Simulation summary

Within HSE06 ΔSCF, an O atom (bonded to 2 Si at 1.62 to 1.64 Å with an angle of 140°; 2.6 Å from the defect's centre; 5.1 Å into the amorphous SiO2 from the interface) at an O vacancy (charge 0; 5.6 Å into the amorphous SiO2 from the interface) in a stack of SiO2 on Si(111) (remark: atoms' shifts narrowly missed their lab check; one small model of the interface) is found to have an O 1s core-level shift (CLS) referenced to the same atom in the defect-free cell of -0.33 eV. Within r2SCAN ΔSCF, an O atom (neighbours In at 2.04 Å (which has 5 O), In at 2.11 Å (5 O), In at 2.15 Å (6 O); 2.53 Å from the defect) at an O vacancy holding two H (charge 0; as two H on metals; the missing O was bonded to 3 In and 1 Ga; nearest metals Ga at 1.8 Å, In at 2.3 Å, In at 2.7 Å, In at 2.7 Å and In at 3.4 Å) in amorphous phase of In-Ga-Zn-O with 3:1:1 cation stoichiometry (remark: not checked against measurements; a learned potential made the glass) is found to have a core-electron binding energy shift ΔCEBE of O 1s from the O mean in the defect-free film of -0.50 eV. An O atom (neighbours Ga at 1.77 Å (which has 4 O), Ga at 1.86 Å (4 O), In at 2.10 Å (5 O); 3.3 Å from the defect) at an O vacancy (charge +2; the missing O was bonded to 1 In and 2 Ga; nearest metals Ga at 2.1 Å, In at 2.2 Å, Ga at 2.4 Å, Zn at 3.0 Å and Ga at 3.0 Å) in amorphous InGaZnO4 (cooled at 270 K/ps) was studied in HSE06 ΔSCF on r2SCAN geometries (remark: not checked against measurements; a learned potential made the glass; includes a lasting rearrangement of the glass; without the cell's charged background, about 0.2 eV higher per unit of positive charge), where its core-electron binding energy shift ΔCEBE of O 1s from the O mean in the defect-free film equals 1.22 eV. As on O's site in wurtzite ZnO [P63mc] (charge -1, atom: O with 4 Zn at 1.95 to 2.00 Å, 3.4 Å from the defect) was studied in r2SCAN ΔSCF (remark: such values missed their lab check), where its O 1s core-electron binding energy shift (ΔCEBE) relative to the pristine lattice equals -0.60 eV, its initial-state O 1s binding-energy shift with respect to the pristine crystal equals -0.52 eV and its ΔE_B(O 1s) due to final-state effects (vs. the pristine host) equals -0.08 eV. An O atom (bonded to 2 Zr at 2.05 to 2.18 Å and 1 Hf at 2.06 Å; 2.5 Å from the defect's centre; 2.9 Å into the orthorhombic Hf0.5Zr0.5O2 from the interface) at an O vacancy (charge -2; 1.8 Å into the orthorhombic Hf0.5Zr0.5O2 from the interface) in a stack of orthorhombic Hf0.5Zr0.5O2(100) on amorphous SiO2 was studied in HSE06 ΔSCF (remark: atoms' shifts narrowly missed their lab check; one small model of the interface; the alloy is an ordered stand-in), where its O 1s core-level shift (CLS) referenced to the same atom in the defect-free cell equals -0.08 eV. Within HSE06 ΔSCF on r2SCAN+rVV10 geometries, an O atom (in C6MoO6; bonded to C, and to Si of the surface) of reacted Mo(CO)6 (turned into C6H2MoNO6 (with NH2 from the slab, on Si)) on amorphous Si3N4 bearing 4.3 NH2 groups and 4.3 NH groups per square nanometer (0.86 nm⁻² coverage) (remark: not checked against measurements; one small patch, and a learned potential made the glass; the surface is metastable, as it has a lower form; other products may be lower) is found to have a core-level O 1s binding-energy shift (relative to O bonded to C in gaseous hexacarbonylmolybdenum) of -3.25 eV. A H–vacancy defect pair (H_{i}–V_{O}) in alpha-aluminium oxide (charge -3, atom: O with 3 Al at 1.75 to 1.84 Å, 2.9 Å from the defect) was studied in r2SCAN ΔSCF (remark: such values missed their lab check), where its O 1s core-electron binding energy shift (ΔCEBE) relative to the pristine lattice equals -2.42 eV, its initial-state O 1s binding-energy shift with respect to the pristine crystal equals -2.21 eV and its ΔE_B(O 1s) due to final-state effects (vs. the pristine host) equals -0.21 eV. The O atom (of those within 4 Å) whose 1s level changes most at an O vacancy holding two H (charge 0) in a-In-Ga-O (cation ratio In:Ga = 1:1) was studied in HSE06 ΔSCF on r2SCAN geometries (remark: not checked against measurements; a learned potential made the glass; some sites include a lasting rearrangement of the glass), where its O 1s BE shift vs. the defect-free film's O mean (average of 4 sites) equals 0.02 eV, its shift in O 1s core-electron binding energy (ΔCEBE) from the O average of the film without defects, minimum of 4 sites equals -0.36 eV, its E_b(O 1s, highest of 4 sites) − E_b(O 1s, defect-free film mean) equals 0.39 eV and its O 1s ΔBE spread (1σ over 4 sites) equals 0.43 eV. Within HSE06 ΔSCF on r2SCAN+rVV10 geometries, an O atom (in C6H20HfN3O3Zr; bonded to Zr and Hf) of the adsorbed product of the step Zr-O-H* + Hf(NMe2)4 → Zr-O-Hf(NMe2)3* + HNMe2 (earlier: ZrCl4 binds at O-H and loses Cl as HCl, then H2O replaces the grafted group's Cl with OH, releasing HCl (three times)) on α-cristobalite SiO2(101) with 4.9 single silanols per nm² (coverage 0.61 per nm²) (remark: not checked against measurements; the product may have lower forms) is found to have an oxygen 1s core-electron binding energy shift (ΔCEBE) from O bonded to 2 H in gaseous H2O of -4.34 eV. Within HSE06 ΔSCF on r2SCAN geometries, an O atom (neighbours In at 2.13 Å (which has 5 O), Zn at 2.14 Å (5 O), In at 2.19 Å (6 O), In at 2.41 Å (6 O); 3.87 Å from the defect) at interstitial H (charge -1; as H on metal; nearest metals In at 2.0 Å, In at 2.1 Å, In at 2.3 Å, Zn at 2.8 Å and Ga at 3.4 Å) in amorphous In-Ga-Zn oxide (In:Ga:Zn = 5:1:3) (remark: not checked against measurements; a learned potential made the glass; usually not the lowest form at this charge; without the cell's charged background, about 0.2 eV higher per unit of positive charge) is found to have a core-electron binding energy shift ΔCEBE of O 1s from the O mean in the defect-free film of -0.64 eV. The O atom (of those within 4 Å) whose 1s level changes most at an O vacancy holding one H (charge +1) in amorphous In-Zn oxide (In:Zn = 1:3) was studied in LAK ΔSCF on r2SCAN geometries (remark: not checked against measurements; a learned potential made the glass; without the cell's charged background, about 0.2 eV higher per unit of positive charge; some sites aren't minima in HSE06; some sites include a lasting rearrangement of the glass), where its O 1s BE shift vs. the defect-free film's O mean (average of 12 sites) equals 0.16 eV, its shift in O 1s core-electron binding energy (ΔCEBE) from the O average of the film without defects, minimum of 12 sites equals -0.47 eV and its E_b(O 1s, highest of 12 sites) − E_b(O 1s, defect-free film mean) equals 0.58 eV. Within PBEsol ΔSCF on r2SCAN+rVV10 geometries, an O atom (in CHO2, which has no bond to the surface; bonded to C; accepting 2 H bonds from N; one of 2 alike) of reacted HCOOH (split into CHO2 (with no bond to the surface) and H (on N)) on NH2-terminated AlN(0001) with NH3 replacing NH2 on one in four of the top Al atoms (1.00 nm⁻² coverage) (remark: not checked against measurements; the slab has an unscreened polarization field; other products may be lower) is found to have an O 1s BE shift (reference: O attached to C in HCOOH vapor) of -4.06 eV. Within HSE06 ΔSCF on r2SCAN+rVV10 geometries, an O atom (in C2H2F3O2; bonded to C, and to Si of the surface) of reacted CF3COOH (turned into C2H2F3O2 (with H from the slab, on Si)) on Si0.5Ge0.5(100)-(2×1), with one H on each dimer atom (coverage 0.82 per nm²) (remark: not checked against measurements; one random arrangement of the alloy; other products may be lower) is found to have an O 1s BE shift (reference: O attached to C in CF3COOH vapor) of -2.67 eV. An O atom (bonded to 1 Si at 1.60 Å and 2 Hf at 2.09 to 2.23 Å; 0.1 Å into the amorphous HfO2 from the SiO2/HfO2 interface nearest the channel's lower face) in a stack of HfO2/SiO2 on a (001)-oriented silicon substrate was studied in HSE06 ΔSCF (remark: atoms' shifts narrowly missed their lab check; one small model of the interface; includes this model's interface dipole), where its O 1s XPS chemical shift referenced to the mean line in the interior of the amorphous SiO2 above the channel equals -0.47 eV. Within LAK ΔSCF on r2SCAN geometries, an O atom (neighbours Ga at 1.81 Å (which has 4 O), Ga at 1.96 Å (5 O), Ga at 2.07 Å (4 O); 2.69 Å from the defect) at interstitial H (charge -1; as H on metal; nearest metals Ga at 1.5 Å, Ga at 2.9 Å, Ga at 2.9 Å, Ga at 3.0 Å and Ga at 3.3 Å) in amorphous Ga2O3 (remark: not checked against measurements; a learned potential made the glass; usually not the lowest form at this charge; without the cell's charged background, about 0.2 eV higher per unit of positive charge) is found to have a core-electron binding energy shift ΔCEBE of O 1s from the O mean in the defect-free film of -0.79 eV. Within HSE06 ΔSCF on r2SCAN geometries, an O atom (of a hydroxyl; neighbours Zn at 2.02 Å (which has 4 O), Zn at 2.27 Å (5 O), In at 2.30 Å (6 O); H at 0.972 Å; 0.97 Å from the defect) at interstitial H (charge -1; as a hydroxyl; nearest metals Zn at 2.5 Å, In at 2.5 Å, Zn at 2.6 Å, Zn at 2.6 Å and In at 2.7 Å) in amorphous In-Ga-Zn oxide (In:Ga:Zn = 1:1:4) (remark: a learned potential made the glass; it may ionize in a larger cell; metals trap two of the electrons, and in HSE06 such forms are almost never as stable as charge +1; includes a lasting rearrangement of the glass; without the cell's charged background, about 0.2 eV higher per unit of positive charge) is found to have a core-electron binding energy shift ΔCEBE of O 1s from the O mean in the defect-free film of 0.92 eV.